Relaxed structures from a DFT study of Mg on Si's site at the perfect screw dislocation in Si (Fd-3m)

They can include metastable forms and reference structures, such as a clean host or a free molecule. Learned potentials proposed many of the starting structures, and made any amorphous part.

The defect in the dipole's cell (MgSi575, charge -1, net moment 1 μB), relaxed in r2SCAN:
576
Lattice="20.3435 -18.8596 1.9249 19.8426 18.8596 -1.9245 0 0 15.3992" pbc="T T T"
Si 28.892 9.819 -0.966
Si 13.284 8.966 -0.682
Si 26.658 9.079 -0.748
Si 24.425 5.969 -0.57
Si 13.28 6.61 -0.621
Si 24.412 13.009 -0.58
Si 17.764 5.878 -0.461
Si 19.983 6.685 -0.455
Si 19.974 9.041 -0.496
Si 15.504 9.774 -0.55
Si 22.196 9.846 -0.543
Si 15.502 12.132 -0.516
Si 22.188 12.204 -0.488
Si 17.721 12.935 -0.444
Si 17.792 3.524 -0.322
Si 17.7 15.29 -0.313
Si 19.912 16.106 -0.293
Si 15.734 0.365 -0.026
Si 39.061 0.388 0.007
Si 19.85 18.458 -0.047
Si 13.57 -0.452 0.052
Si 5.596 0.442 0.081
Si 28.825 0.563 0.14
Si 24.654 -3.479 0.425
Si 13.505 -2.81 0.363
Si 5.485 2.786 0.36
Si 34.519 3.474 0.378
Si 32.299 2.656 0.497
Si 11.32 -3.7 0.644
Si 26.858 -2.634 0.605
Si 7.717 3.51 0.611
Si 11.307 -6.018 0.716
Si 7.71 5.885 0.711
Si 30.024 6.679 0.835
Si 29.14 -9.02 0.941
Si 29.132 -6.649 0.88
Si 30.026 9.034 0.91
Si 9.056 -6.683 1.038
Si 9.924 9.018 0.985
Si 27.773 6.006 1.142
Si 9.925 6.653 1.058
Si 31.355 -5.895 1.194
Si 27.763 3.691 1.191
Si 12.16 9.764 1.198
Si 25.547 9.847 1.23
Si 31.342 -3.522 1.288
Si 14.41 5.844 1.349
Si 25.545 12.211 1.295
Si 6.763 -2.664 1.377
Si 12.205 2.677 1.354
Si 25.543 2.881 1.443
Si 16.633 6.646 1.439
Si 23.326 6.707 1.394
Si 16.626 9.003 1.391
Si 23.318 9.064 1.366
Si 18.847 9.807 1.43
Si 14.378 12.916 1.397
Si 4.545 -3.487 1.497
Si 33.575 -2.8 1.535
Si 14.426 3.486 1.494
Si 21.105 5.905 1.476
Si 18.838 12.163 1.474
Si 21.056 12.969 1.461
Si 10.285 -0.55 1.605
Si 18.918 2.737 1.636
Si 21.13 3.548 1.608
Si 21.028 15.323 1.603
Si 33.473 -0.454 1.796
Si 25.496 0.594 1.778
Si 23.379 -0.344 1.908
Si 2.197 0.417 1.905
Si 12.404 0.353 1.886
Si 18.988 0.387 1.906
Si 35.696 0.36 1.903
Si 16.783 -0.429 1.958
Si 6.676 -0.339 2.028
Si 19.156 -16.12 2.177
Si 21.367 -15.303 2.201
Si 21.308 -3.518 2.23
Si 16.834 -2.781 2.192
Si 21.348 -12.948 2.334
Si 19.096 -6.69 2.344
Si 14.622 -3.586 2.293
Si 23.526 -2.691 2.295
Si 35.649 2.704 2.255
Si 4.36 3.576 2.287
Si 16.883 -12.215 2.37
Si 23.566 -12.143 2.413
Si 16.878 -9.856 2.423
Si 19.1 -9.049 2.385
Si 14.634 -5.94 2.422
Si 21.315 -5.879 2.362
Si 14.66 -13.02 2.456
Si 23.568 -9.784 2.45
Si 25.791 -6.612 2.537
Si 10.154 -2.774 2.512
Si 29.038 0.587 2.528
Si 31.165 3.517 2.535
Si 12.417 -9.085 2.618
Si 25.788 -8.972 2.593
Si 12.419 -6.738 2.628
Si 28.014 -5.807 2.741
Si 28.001 -3.411 2.697
Si 8.813 2.867 2.658
Si 31.171 5.87 2.687
Si 8.71 0.561 2.932
Si 28.893 9.825 2.892
Si 7.935 -5.868 3.031
Si 28.94 2.843 3.002
Si 11.059 5.849 3.05
Si 32.504 -6.743 3.117
Si 26.665 6.702 3.133
Si 26.664 9.063 3.131
Si 7.946 -3.499 3.153
Si 30.252 -2.77 3.241
Si 11.061 3.482 3.187
Si 13.284 6.635 3.233
Si 13.277 8.997 3.171
Si 24.44 5.922 3.318
Si 15.504 9.782 3.3
Si 22.192 9.838 3.306
Si 15.496 12.139 3.333
Si 24.409 12.997 3.259
Si 34.71 -3.587 3.45
Si 24.463 3.564 3.428
Si 17.758 5.869 3.386
Si 19.978 6.677 3.391
Si 19.971 9.033 3.352
Si 22.187 12.195 3.359
Si 17.716 12.943 3.407
Si 3.395 -2.718 3.48
Si 15.565 2.698 3.476
Si 17.782 3.513 3.523
Si 17.693 15.299 3.54
Si 36.923 -2.783 3.551
Mg 26.955 -0.394 3.644
Si 22.248 2.767 3.553
Si 19.905 16.109 3.562
Si 3.242 -0.377 3.819
Si 36.873 -0.429 3.779
Si 15.605 0.356 3.832
Si 22.303 0.416 3.825
Si 39.08 0.385 3.832
Si 19.833 18.459 3.827
Si 13.38 -0.459 3.933
Si 20.111 -0.398 3.858
Si 5.406 0.437 3.899
Si 32.534 0.353 3.856
Si 22.493 -16.092 4.1
Si 18.024 -15.347 4.135
Si 17.957 -3.565 4.132
Si 20.167 -2.75 4.118
Si 30.412 -0.537 4.061
Si 13.491 -2.804 4.211
Si 5.472 2.796 4.212
Si 34.513 3.487 4.243
Si 18.003 -12.99 4.275
Si 24.687 -12.929 4.34
Si 20.222 -12.183 4.269
Si 20.216 -9.828 4.313
Si 15.76 -6.72 4.334
Si 22.428 -6.671 4.314
Si 17.977 -5.919 4.263
Si 24.645 -3.512 4.301
Si 13.552 -12.225 4.427
Si 15.763 -9.074 4.364
Si 22.436 -9.027 4.361
Si 24.645 -5.868 4.422
Si 32.291 2.679 4.369
Si 26.911 -12.147 4.514
Si 13.547 -9.877 4.496
Si 26.912 -9.791 4.532
Si 11.259 -3.528 4.458
Si 7.657 3.685 4.498
Si 11.265 -5.902 4.553
Si 26.868 -2.816 4.636
Si 7.67 6.004 4.576
Si 29.143 -6.674 4.718
Si 30.013 6.639 4.674
Si 29.141 -9.036 4.778
Si 9.929 9.026 4.836
Si 30.014 9.004 4.756
Si 9.05 -6.671 4.897
Si 9.923 6.667 4.902
Si 31.4 -6.018 5.031
Si 27.801 5.835 4.999
Si 31.419 -3.698 5.098
Si 27.814 3.441 5.062
Si 12.161 9.774 5.075
Si 25.533 9.866 5.075
Si 25.531 12.221 5.147
Si 6.772 -2.697 5.197
Si 12.214 2.648 5.231
Si 14.409 5.832 5.196
Si 23.317 6.705 5.244
Si 16.626 9.001 5.239
Si 23.313 9.063 5.216
Si 4.551 -3.505 5.335
Si 25.59 2.674 5.321
Si 14.434 3.469 5.347
Si 21.098 5.905 5.326
Si 16.632 6.641 5.289
Si 18.848 9.806 5.277
Si 18.842 12.164 5.32
Si 14.384 12.915 5.257
Si 21.062 12.973 5.308
Si 33.603 -2.81 5.385
Si 21.039 15.33 5.448
Si 8.69 0.531 5.453
Si 18.908 2.737 5.482
Si 21.12 3.549 5.454
Si 33.682 -0.453 5.691
Si 6.571 -0.373 5.732
Si 18.97 0.384 5.73
Si 16.78 -0.434 5.759
Si 23.398 -0.403 5.794
Si 25.604 0.306 5.757
Si 2.197 0.415 5.804
Si 35.842 0.362 5.772
Si 12.3 0.323 5.879
Si 19.161 -16.125 6.021
Si 21.373 -15.316 6.047
Si 16.825 -2.785 6.032
Si 14.614 -3.595 6.138
Si 21.272 -3.545 6.083
Si 35.673 2.702 6.098
Si 4.356 3.572 6.143
Si 21.35 -12.96 6.182
Si 16.881 -12.213 6.224
Si 19.095 -9.055 6.239
Si 19.086 -6.7 6.2
Si 21.302 -5.898 6.215
Si 23.481 -2.744 6.151
Si 14.66 -13.015 6.318
Si 23.569 -12.16 6.264
Si 16.875 -9.857 6.277
Si 23.561 -9.805 6.3
Si 14.629 -5.95 6.262
Si 12.403 -9.095 6.44
Si 25.788 -9.028 6.439
Si 12.406 -6.736 6.43
Si 25.782 -6.67 6.385
Si 8.821 2.754 6.365
Si 31.117 3.471 6.415
Si 28.04 -3.619 6.541
Si 10.163 -2.884 6.504
Si 31.13 5.842 6.541
Si 28.026 -5.954 6.624
Si 30.339 -0.578 6.614
Si 28.888 9.808 6.734
Si 10.265 -0.579 6.781
Si 7.917 -5.864 6.889
Si 30.27 -2.888 6.941
Si 11.041 5.846 6.894
Si 26.657 6.698 6.926
Si 26.657 9.053 6.948
Si 32.506 -6.732 7.013
Si 7.916 -3.499 7.031
Si 28.903 2.735 7.038
Si 11.029 3.477 7.008
Si 13.284 8.964 7.017
Si 24.445 5.892 7.141
Si 13.279 6.609 7.078
Si 15.504 9.773 7.15
Si 24.411 13.009 7.118
Si 24.47 3.521 7.246
Si 17.763 5.877 7.238
Si 19.982 6.683 7.243
Si 19.972 9.04 7.203
Si 22.195 9.844 7.156
Si 15.504 12.131 7.184
Si 22.188 12.204 7.211
Si 34.714 -3.591 7.307
Si 3.414 -2.719 7.322
Si 15.58 2.706 7.334
Si 17.722 12.935 7.256
Si 36.923 -2.782 7.414
Si 22.242 2.751 7.389
Si 17.791 3.522 7.377
Si 17.703 15.29 7.388
Si 19.913 16.108 7.407
Si 32.38 0.314 7.542
Si 3.372 -0.376 7.678
Si 20.051 -0.409 7.703
Si 36.887 -0.432 7.681
Si 15.734 0.364 7.673
Si 22.248 0.399 7.66
Si 39.071 0.389 7.708
Si 19.857 18.46 7.654
Si 13.569 -0.453 7.75
Si 26.649 -0.414 7.758
Si 5.596 0.441 7.781
Si 22.487 -16.091 7.961
Si 18.039 -15.338 7.98
Si 17.934 -3.568 7.984
Si 20.143 -2.759 7.968
Si 28.768 0.517 7.965
Si 18.012 -12.984 8.123
Si 20.23 -12.18 8.116
Si 17.959 -5.924 8.114
Si 24.641 -3.519 8.129
Si 13.503 -2.812 8.062
Si 5.485 2.785 8.061
Si 34.52 3.467 8.079
Si 24.688 -12.933 8.201
Si 20.221 -9.825 8.162
Si 15.747 -9.085 8.216
Si 22.441 -9.023 8.209
Si 15.741 -6.728 8.187
Si 22.433 -6.668 8.163
Si 32.301 2.641 8.192
Si 13.519 -12.235 8.28
Si 13.52 -9.87 8.345
Si 24.657 -5.875 8.268
Si 11.318 -3.704 8.343
Si 26.87 -2.728 8.315
Si 7.717 3.506 8.312
Si 26.904 -12.136 8.415
Si 26.909 -9.788 8.415
Si 11.304 -6.024 8.416
Si 7.711 5.879 8.414
Si 30.012 6.664 8.532
Si 29.16 -6.72 8.598
Si 30.019 9.024 8.611
Si 29.153 -9.07 8.653
Si 9.052 -6.692 8.738
Si 9.931 8.999 8.701
Si 27.76 5.992 8.847
Si 9.929 6.639 8.768
Si 31.367 -5.913 8.895
Si 27.748 3.671 8.907
Si 12.164 9.756 8.901
Si 25.546 9.843 8.92
Si 31.364 -3.537 8.979
Si 14.409 5.844 9.049
Si 25.544 12.209 8.989
Si 6.763 -2.664 9.077
Si 12.203 2.678 9.054
Si 16.631 6.647 9.138
Si 23.329 6.692 9.078
Si 16.624 9.003 9.091
Si 23.32 9.055 9.056
Si 18.846 9.808 9.128
Si 14.382 12.912 9.099
Si 4.544 -3.487 9.197
Si 33.59 -2.804 9.234
Si 25.565 2.776 9.203
Si 14.424 3.486 9.193
Si 21.105 5.899 9.172
Si 18.837 12.164 9.174
Si 21.054 12.973 9.158
Si 10.284 -0.551 9.302
Si 18.916 2.735 9.334
Si 21.131 3.542 9.303
Si 21.027 15.326 9.302
Si 33.478 -0.456 9.489
Si 23.331 -0.389 9.63
Si 2.201 0.418 9.607
Si 12.402 0.354 9.584
Si 18.969 0.385 9.617
Si 25.5 0.421 9.575
Si 35.703 0.359 9.599
Si 16.767 -0.432 9.663
Si 6.676 -0.34 9.729
Si 19.158 -16.12 9.876
Si 21.368 -15.304 9.901
Si 21.275 -3.541 9.925
Si 16.825 -2.785 9.895
Si 21.348 -12.95 10.035
Si 19.085 -6.701 10.046
Si 14.615 -3.59 9.995
Si 23.486 -2.729 9.983
Si 35.656 2.704 9.954
Si 4.361 3.576 9.988
Si 16.878 -12.221 10.07
Si 23.566 -12.148 10.114
Si 16.872 -9.863 10.124
Si 19.094 -9.058 10.086
Si 14.628 -5.945 10.122
Si 21.304 -5.895 10.062
Si 14.654 -13.028 10.156
Si 23.565 -9.791 10.151
Si 25.791 -6.635 10.238
Si 10.154 -2.775 10.21
Si 31.154 3.478 10.235
Si 12.41 -9.093 10.318
Si 25.785 -8.988 10.294
Si 12.413 -6.745 10.328
Si 28.039 -3.512 10.343
Si 28.03 -5.878 10.44
Si 8.813 2.866 10.36
Si 31.151 5.845 10.382
Si 28.803 0.551 10.489
Si 8.71 0.56 10.633
Si 28.892 9.828 10.59
Si 7.933 -5.869 10.729
Si 28.906 2.861 10.747
Si 32.511 -6.752 10.819
Si 11.061 5.844 10.758
Si 26.658 6.721 10.829
Si 26.66 9.076 10.826
Si 7.946 -3.5 10.851
Si 30.261 -2.79 10.921
Si 11.062 3.479 10.891
Si 13.285 6.633 10.936
Si 13.278 8.996 10.875
Si 24.437 5.931 11.007
Si 19.971 9.034 11.049
Si 15.505 9.781 11.002
Si 22.191 9.844 10.993
Si 15.496 12.138 11.036
Si 24.409 12.998 10.955
Si 24.454 3.575 11.125
Si 17.756 5.871 11.084
Si 19.977 6.676 11.087
Si 22.186 12.199 11.052
Si 17.715 12.942 11.108
Si 34.713 -3.591 11.153
Si 3.395 -2.717 11.18
Si 15.563 2.698 11.174
Si 17.78 3.514 11.221
Si 17.691 15.299 11.242
Si 36.925 -2.784 11.252
Si 22.244 2.766 11.253
Si 19.903 16.11 11.263
Si 26.775 -0.339 11.431
Si 3.243 -0.377 11.521
Si 36.875 -0.429 11.477
Si 15.593 0.356 11.534
Si 22.287 0.416 11.54
Si 32.513 0.356 11.534
Si 39.082 0.387 11.531
Si 19.831 18.46 11.527
Si 13.372 -0.459 11.634
Si 20.097 -0.401 11.564
Si 5.407 0.438 11.6
Si 22.495 -16.091 11.801
Si 18.03 -15.344 11.834
Si 17.95 -3.568 11.834
Si 20.16 -2.752 11.819
Si 30.399 -0.564 11.789
Si 13.488 -2.803 11.913
Si 5.473 2.796 11.913
Si 34.522 3.488 11.939
Si 18.006 -12.987 11.974
Si 24.688 -12.93 12.042
Si 20.227 -12.178 11.969
Si 20.221 -9.82 12.013
Si 15.754 -6.726 12.035
Si 22.439 -6.654 12.013
Si 17.972 -5.923 11.964
Si 24.64 -3.483 11.971
Si 13.537 -12.243 12.127
Si 15.756 -9.083 12.064
Si 22.443 -9.014 12.06
Si 24.663 -5.847 12.116
Si 26.86 -2.66 12.114
Si 32.302 2.681 12.069
Si 26.911 -12.15 12.216
Si 13.537 -9.889 12.196
Si 26.912 -9.795 12.236
Si 11.257 -3.527 12.159
Si 7.658 3.685 12.199
Si 11.264 -5.901 12.252
Si 7.67 6.004 12.279
Si 29.145 -6.683 12.431
Si 30.021 6.656 12.373
Si 29.14 -9.043 12.489
Si 9.927 9.031 12.545
Si 30.02 9.018 12.454
Si 9.049 -6.668 12.596
Si 9.922 6.67 12.608
Si 31.402 -6.025 12.73
Si 27.8 5.9 12.704
Si 31.41 -3.706 12.802
Si 27.804 3.532 12.776
Si 12.159 9.777 12.777
Si 25.531 9.876 12.773
Si 25.531 12.228 12.846
Si 6.772 -2.696 12.896
Si 12.216 2.647 12.933
Si 14.41 5.832 12.898
Si 23.305 6.735 12.924
Si 16.628 9.001 12.939
Si 23.307 9.084 12.904
Si 4.552 -3.504 13.033
Si 14.435 3.47 13.048
Si 21.096 5.909 13.022
Si 16.633 6.642 12.989
Si 18.85 9.806 12.976
Si 18.843 12.164 13.02
Si 14.379 12.915 12.958
Si 21.064 12.971 13.006
Si 33.595 -2.811 13.081
Si 25.578 2.795 13.052
Si 21.039 15.329 13.147
Si 8.69 0.531 13.155
Si 18.904 2.739 13.179
Si 21.116 3.552 13.154
Si 33.664 -0.45 13.382
Si 6.572 -0.372 13.432
Si 18.959 0.388 13.431
Si 25.697 0.451 13.362
Si 16.772 -0.433 13.457
Si 23.468 -0.362 13.468
Si 2.195 0.416 13.504
Si 35.83 0.362 13.461
Si 12.298 0.322 13.582
Si 19.164 -16.123 13.721
Si 21.376 -15.312 13.747
Si 16.827 -2.783 13.735
Si 14.617 -3.592 13.839
Si 21.293 -3.521 13.777
Si 23.508 -2.703 13.838
Si 35.674 2.704 13.798
Si 4.357 3.576 13.843
Si 21.354 -12.955 13.883
Si 16.883 -12.209 13.923
Si 19.1 -9.046 13.938
Si 19.096 -6.689 13.899
Si 21.315 -5.878 13.914
Si 14.662 -13.013 14.016
Si 23.573 -12.15 13.963
Si 16.879 -9.851 13.976
Si 23.567 -9.793 14
Si 14.631 -5.946 13.963
Si 12.407 -9.087 14.139
Si 25.793 -9.009 14.137
Si 12.408 -6.73 14.129
Si 25.787 -6.645 14.081
Si 8.822 2.754 14.065
Si 31.137 3.496 14.106
Si 27.998 -3.479 14.174
Si 10.163 -2.882 14.204
Si 31.143 5.862 14.239
Si 28.008 -5.851 14.282
Si 30.385 -0.581 14.271
Si 10.265 -0.578 14.484
Si 7.917 -5.861 14.588
Si 30.256 -2.875 14.637
Si 11.042 5.845 14.594
Si 26.655 6.734 14.636
Si 32.5 -6.729 14.717
Si 7.916 -3.496 14.731
Si 28.923 2.788 14.7
Si 11.03 3.477 14.709
Si 24.431 3.634 14.938
Si 34.703 -3.59 15.009
Si 3.415 -2.72 15.021
Si 15.582 2.707 15.034
Si 36.915 -2.783 15.113
Si 22.24 2.77 15.091
Si 32.388 0.328 15.248
Si 22.282 0.412 15.342
Si 3.371 -0.376 15.377
Si 20.076 -0.395 15.381
Si 36.872 -0.432 15.378
Si 26.669 -0.31 15.409
Si 22.488 -16.09 15.661
Si 18.04 -15.336 15.679
Si 17.953 -3.558 15.682
Si 20.166 -2.744 15.668
Si 18.015 -12.981 15.821
Si 20.232 -12.174 15.814
Si 17.969 -5.914 15.812
Si 24.69 -12.927 15.9
Si 20.227 -9.817 15.861
Si 15.754 -9.076 15.915
Si 22.447 -9.009 15.908
Si 15.75 -6.719 15.885
Si 22.444 -6.65 15.862
Si 13.53 -12.222 15.979
Si 13.527 -9.859 16.043
Si 24.666 -5.842 15.963
Si 26.905 -12.126 16.113
Si 26.908 -9.774 16.112
